DFT results

## TiN (100), bare, bis(ethylcyclopentadienyl)ruthenium adsorbed on a full inhibitor layer of diethyl disulfide (bound by Et2S2 → 2 C2H5S*; 2.8 per nm²), less one molecule per cell,, surface cell area 1.78 nm²
transition-state theory on r2SCAN+rVV10 results
remark: not checked against measurements; with estimated vibrations
Arrhenius parameter Ea of molecular desorption at 250 °C: 0.68 eV
log10 A (s⁻¹), molecular desorption, 250 °C: 18.2
log10 of the first-order rate constant for molecular desorption in s⁻¹ at 150 °C: 10.1
log10 of the first-order rate constant for molecular desorption in s⁻¹ at 250 °C: 11.7
log10 of the first-order rate constant for molecular desorption in s⁻¹ at 350 °C: 12.7

## bare W(110), MoO2Cl2 adsorbed on a full inhibitor layer of butanethiol (bound by BuSH → C4H9S* + ½ H2; 6.1 per nm²), less one molecule per cell,, 1.48 nm² cell
transition-state theory on r2SCAN+rVV10 results
remark: not checked against measurements; it binds more strongly between the inhibitors; the adsorbed precursor is ionized, so this holds only at about one per cell; the reference layer relaxed to a lower form; with estimated vibrations
Arrhenius parameter Ea of molecular desorption at 400 °C: 0.91 eV
log10 A (s⁻¹), molecular desorption, 400 °C: 16.4
log10 of the first-order rate constant for molecular desorption in s⁻¹ at 250 °C: 7.6
log10 of the first-order rate constant for molecular desorption in s⁻¹ at 400 °C: 9.6
log10 of the first-order rate constant for molecular desorption in s⁻¹ at 550 °C: 10.8

## Cu (111), bare, HfCl4 adsorbed on a full inhibitor layer of diethyl disulfide (bound by Et2S2 → 2 C2H5S*; 2.7 per nm²), surface cell area 1.48 nm²
transition-state theory on r2SCAN+rVV10 results
remark: not checked against measurements; with estimated vibrations
Arrhenius parameter Ea of molecular desorption at 250 °C: 0.73 eV
log10 A (s⁻¹), molecular desorption, 250 °C: 16.8
log10 of the first-order rate constant for molecular desorption in s⁻¹ at 150 °C: 8.2
log10 of the first-order rate constant for molecular desorption in s⁻¹ at 250 °C: 9.8
log10 of the first-order rate constant for molecular desorption in s⁻¹ at 350 °C: 11.0

## amorphous Si3N4 with 4.3×10¹⁴ cm⁻² NH2 and 4.3×10¹⁴ cm⁻² NH, tetrakis(dimethylamido)hafnium adsorbed on a full inhibitor layer of phenol (bound by phenol → C6H5O* + H*; 1.7 per nm²), surface cell area 1.16 nm²
transition-state theory on rev-vdW-DF2//r2SCAN+rVV10 results
remark: not checked against measurements; one patch of a glass that a learned potential made; the slab has a lower form; with estimated vibrations
Arrhenius parameter Ea of molecular desorption at 250 °C: 0.87 eV
log10 of the first-order rate constant for molecular desorption in s⁻¹ at 150 °C: 8.7
log10 of the first-order rate constant for molecular desorption in s⁻¹ at 250 °C: 10.7
log10 of the first-order rate constant for molecular desorption in s⁻¹ at 350 °C: 12.0